DFT results

r2SCAN, against HSE06's band edges predicts that N in an interstitial position (N_i) in Bi2ZrO5 (Pnma, No. 62) has an E_C − E_D of 1.52 eV, an acceptor level above the VBM of 1.07 eV and a deepest defect level measured from the nearest band edge of 1.07 eV. hybrid DFT (HSE06) gives silver perrhenate scheelite a calculated direct gap E_g^dir of 4.26 eV, a ρ of 6.64 g/cc and a ΔE vs. competing phases of -146 meV per atom. Measurements on it find a density of 6.933 g/cm³. DFT (r2SCAN) gives LaPdHg (P-62m) a ρ of 10.38 g/cc, a ΔE vs. competing phases of -20 meV per atom, a cohesive energy (E_coh) of 3.62 eV/atom and a density of states at the Fermi energy of 0.70 per eV per atom. r2SCAN, against HSE06's band edges gives a Ni-for-Al substitution (Ni_Al) in Al2SnO5 (Cmcm, No. 63) an E_C − E_D of 3.14 eV, an acceptor level above the VBM of 2.62 eV and a deepest defect level measured from the nearest band edge of 2.47 eV.